Computed values

| Compound | Space group | Functional | Result | measured |
|---|---|---|---|---|
| thallium copper cadmium fluoride Tl$_{2}$CuCdF$_{6}$ | I4/mmm | r²SCAN | sizes of spin moments (with spin-orbit coupling, Cu) 0.77 μB | - |
| CaGdCuSeS$_{2}$ | Cmcm | r2SCAN shifted to the HSE06 gap | refractive index at 589 nm (along a) 2.73; refractive index at 589 nm (along b) 2.64; refractive index at 589 nm (along c) 2.73 | - |
| intermetallic Fe$_{2}$Pt$_{8}$In | C2/m | r²SCAN | plasma frequency 3.41 eV; rms Fermi velocity 3.23 ×10⁵ m/s; resistivity times mean free path 16.9 ×10⁻¹⁶ Ω m²; lowest plasma frequency 3.11 eV; highest plasma frequency 3.61 eV; resistivity times mean free path along best axis 14.6 ×10⁻¹⁶ Ω m² | - |
| calcium niobium germanide CaNbGe | P4/nmm | r²SCAN | interband ε2 (0.5 eV) 14; interband ε2 (0.75 eV) 9.1; interband ε2 (1 eV) 3.2; interband ε2 (1.25 eV) 12; interband ε2 (1.5 eV) 15; interband ε2 (2 eV) 18 | - |
| cadmium neptunium titanium oxide CdNpTiO$_{6}$ | P$\bar{3}$1c | r2SCAN+U | electrons per atom (filled shells, Ti 3d) 1.9; band centre from the valence band top (filled shells, Ti 3d) -2.97 eV; electrons per atom (filled shells, O 2p) 4.7; band centre from the valence band top (filled shells, O 2p) -2.33 eV | - |
| zinc indium gallium oxide ZnInGaO$_{4}$ | R3m | GW (G₀W₀@r2SCAN) | theoretical least direct gap 3.48 eV; quasiparticle weight at valence top 0.77; quasiparticle weight at conduction bottom 0.84; theoretical band gap with spin-orbit coupling 3.45 eV; theoretical least direct gap with spin-orbit coupling 3.45 eV | ZnInGaO4 (R-3m): band gap 3.5 eV (single crystal) |
| intermetallic NbFe$_{4}$Au | F$\bar{4}$3m | r²SCAN | states at the Fermi level 0.95 per eV per atom | - |
| Sr3Mg2Al9 | Immm | r²SCAN | elastic constant (C11) 106 GPa; elastic constant (C12) 42.4 GPa; elastic constant (C13) 24.1 GPa; elastic constant (C22) 77.9 GPa; elastic constant (C23) 30.4 GPa; elastic constant (C33) 89.9 GPa | - |
| C$_{14}$H$_{14}$Br$_{4}$O$_{5}$ | P$\bar{1}$ | r2SCAN+rVV10 | hole mass (at 3° from the normal to the ab plane) 5.8 m_e; hole mass (at 3° from the normal to the bc plane) 11 m_e; hole mass (at 3° from b) 26 m_e | - |
| Mg3AgAu2 | P-3m1 | r²SCAN | colour CIELAB (L*) 94; colour CIELAB (a*) -1; colour CIELAB (b*) -1; colour CIELAB (C*) 1 | - |
| intermetallic Hf$_{5}$Rh$_{6}$In | Immm | r²SCAN | mean Bader charge (Hf) 1.67 e; mean Bader charge (Rh) -1.44 e; mean Bader charge (In) 0.29 e | - |
| Ra2UPuO6 | Fm-3m | r2SCAN+U | site moments (U) 0.99 μB; site moments (Pu) 4.26 μB; site moments (O) -0.04 μB | - |